Relaxed structures from a DFT study of vanadium (V, which isn't a vacancy) on Zn's site in MgZn3Se4 (P-43m)

They can include metastable forms and reference structures, such as a clean host or a free molecule. Learned potentials proposed many of the starting structures, and made any amorphous part.

A periodic cell (6 Mg, 24 Se and 18 Zn atoms), relaxed in DD-RSH-CAM:
48
Lattice="-5.7376 -5.7376 5.7376 -5.7376 5.7376 5.7376 -5.7376 0 -11.4751" pbc="T T T"
Se -7.197 1.487 -7.207
Zn -8.6 -2.841 -5.743
Mg -5.742 0.028 -5.742
Zn -8.612 2.892 -5.748
Se -10.012 -4.251 -4.285
Se -7.197 -1.435 -4.277
Se -10.023 1.484 -4.292
Zn -11.471 -2.844 -2.875
Zn -5.731 -2.846 -2.881
Zn -8.615 0.022 -2.872
Zn -2.868 0.019 -2.879
Zn -11.476 2.896 -2.876
Se -7.194 -4.244 -1.467
Se -10.01 -1.443 -1.461
Se -4.278 -1.438 -1.465
Se -12.933 1.486 -1.465
Se -7.201 1.486 -1.468
Se -10.018 4.31 -1.468
Zn -8.599 -2.849 0.001
Mg -11.476 0.02 -0.011
Mg -5.741 0.027 -0.013
Zn -8.613 2.893 -0.014
Se -12.937 -1.435 1.448
Se -4.278 1.49 1.447
Se -7.198 4.298 1.446
Se -10.014 -4.25 1.453
Se -7.192 -1.434 1.452
Se -1.459 -1.431 1.452
Se -10.011 1.479 1.451
Zn -11.481 -2.842 2.859
Zn -5.73 -2.84 2.86
Zn -14.341 0.027 2.862
Zn -8.608 0.018 2.859
Zn -2.87 0.03 2.859
Zn -5.742 2.89 2.859
Se -7.195 -4.254 4.264
Se -10.019 -1.435 4.268
Se -4.275 -1.432 4.272
Se -7.201 1.48 4.266
Mg -5.733 -5.71 5.729
Zn -8.608 -2.849 5.718
Mg -11.47 0.026 5.733
Mg -5.741 0.021 5.729
Zn -8.602 2.894 5.73
Se -7.197 -1.441 7.189
Se -10.012 1.487 7.189
Zn -8.605 0.02 8.595
Se -10.017 -1.437 10.002

A periodic cell (6 Mg, 24 Se, 1 V and 17 Zn atoms, net moment 3 μB), relaxed in DD-RSH-CAM:
48
Lattice="-5.7376 -5.7376 5.7376 -5.7376 5.7376 5.7376 -5.7376 0 -11.4751" pbc="T T T"
Mg -5.743 0 -11.465
Se -10.002 -1.47 -7.172
Se -7.215 1.446 -7.203
Mg -5.741 0 -5.751
Zn -8.587 -2.898 -5.734
Zn -8.631 2.84 -5.743
Se -10.01 -4.288 -4.278
Se -7.191 -1.461 -4.28
Se -10.027 1.435 -4.27
Se -12.935 4.273 -4.27
Zn -5.737 -2.859 -2.86
V -11.466 -2.723 -2.853
Zn -8.568 0.018 -2.863
Zn -2.871 -0.013 -2.87
Zn -11.476 2.861 -2.869
Se -7.191 -4.283 -1.463
Se -4.28 -1.457 -1.451
Se -12.928 1.435 -1.47
Se -7.175 1.48 -1.458
Se -10.018 4.277 -1.468
Se -9.885 -1.407 -1.334
Mg -11.464 0.016 0.03
Mg -5.742 -0.002 0.004
Zn -8.608 2.875 -0.008
Zn -8.535 -2.901 0.071
Se -12.952 -1.469 1.434
Se -10.015 -4.292 1.462
Se -7.166 -1.45 1.505
Se -10.008 1.484 1.47
Se -4.287 1.455 1.46
Se -7.198 4.279 1.451
Zn -11.485 -2.864 2.835
Zn -5.726 -2.869 2.902
Zn -14.342 -0.004 2.862
Zn -8.606 0.013 2.868
Zn -2.878 -0.008 2.869
Zn -5.739 2.877 2.86
Se -10.046 -1.447 4.235
Se -7.202 -4.292 4.272
Se -7.204 1.481 4.27
Se -4.288 4.278 4.279
Zn -8.675 -2.899 5.669
Mg -11.474 -0.002 5.733
Mg -5.755 0.008 5.714
Zn -8.607 2.873 5.744
Se -7.313 -1.433 7.087
Se -10.034 1.474 7.194
Zn -8.639 0.007 8.594
